Simulation summary

formula  space group  theory  result
cubic MgNbNi4  F-43m  DFT (r2SCAN)  volume magnetization μ0M 0.076 T; spin polarisation at the Fermi level 22 %
monoclinic Hf2ZnGe  P2_1/m  DFT (r2SCAN)  worst-axis resistivity scaling figure of merit ρ0 × λ 38.0 ×10⁻¹⁶ Ω m²
Y3PdIn3Ge2  P-62m  DFT (r2SCAN)  incompressibility 82 GPa
orthorhombic TlPd2F5  Imma  hybrid DFT (HSE06)  calculated minimum direct band gap 2.35 eV
tetragonal CuAg3Zn4  P4/mmm  DFT (r2SCAN)  400–700 nm absorption cross section per volume of a sphere in water in the small-particle limit 22 μm²/μm³; 700–1350 nm absorption cross section per volume of a sphere in water in the small-particle limit 0.66 μm²/μm³
tetragonal Ag3InAl2Se6  I-4  hybrid DFT (HSE06)  calculated bandgap energy 1.81 eV
RhInGe  P-62m  DFT (r2SCAN)  Rh 4d orbital occupancy per atom 8.4; Rh 4d-band center vs. EF (occupied states) -2.82 eV; In 5s orbital occupancy per atom 1.1; In 5s-band center vs. EF (occupied states) -6.04 eV; In 5p orbital occupancy per atom 1.8; In 5p-band center vs. EF (occupied states) -4.41 eV
hexagonal ZnMoN2  P6_3/mmc  hybrid DFT (HSE06)  calculated bandgap energy 0.98 eV
Y2Pt5Cu2Au  P4/mbm  DFT (r2SCAN)  interband contribution to ε2 at 0.5 eV 76; interband contribution to ε2 at 0.75 eV 43; interband contribution to ε2 at 1 eV 41; interband contribution to ε2 at 1.25 eV 36; interband contribution to ε2 at 1.5 eV 33; interband contribution to ε2 at 2 eV 22
sulvanite (Cu3VS4)  -  DFT (r2SCAN)  quadrupole asymmetry parameter for sulfur 0.00; S quadrupolar coupling magnitude 3.77 MHz; highest nuclear quadrupole resonance frequency of sulfur 1.88 MHz
orthorhombic YAg3Ga  Pmmn  DFT (r2SCAN)  atomic volume 19.6 Å³/atom
CsIr(SO4)2  C2/m  DFT (r2SCAN)  nearest-neighbour bond length d(S–O) 1.45 Å; nearest-neighbour bond length d(Ir–O) 2.04 Å; nearest-neighbour bond length d(Cs–O) 3.17 Å
Cr2Al  P-3m1  DFT (r2SCAN)  free-carrier plasma frequency 0.63 eV; root-mean-square Fermi velocity 2.16 ×10⁵ m/s; product of electrical resistivity ρ and carrier mean free path λ 306 ×10⁻¹⁶ Ω m²; minimum plasma energy ħω_p 0.62 eV; maximum Drude plasma frequency 0.63 eV; ρ0λ along the best axis 287 ×10⁻¹⁶ Ω m²
RhAsO4  I41md  DFT (r2SCAN)  ⟨V_Bader⟩(Rh) 11.4 Å^3; ⟨V_Bader⟩(As) 6.4 Å^3; ⟨V_Bader⟩(O) 10.5 Å^3
triclinic C20H26CdN4O12S2  P-1  r2SCAN+rVV10  Cd-site Vzz -7.07 ×10²¹ V/m²; quadrupole asymmetry parameter for cadmium 0.83; S-site Vzz 0.50 ×10²¹ V/m²; quadrupole asymmetry parameter for sulfur 0.35; S quadrupolar coupling magnitude 0.836 MHz; highest nuclear quadrupole resonance frequency of sulfur 0.426 MHz
cubic K3SbO3  P2_13  DFT (r2SCAN)  ⟨V_Bader⟩(K) 20.5 Å^3; ⟨V_Bader⟩(Sb) 28.0 Å^3; ⟨V_Bader⟩(O) 18.8 Å^3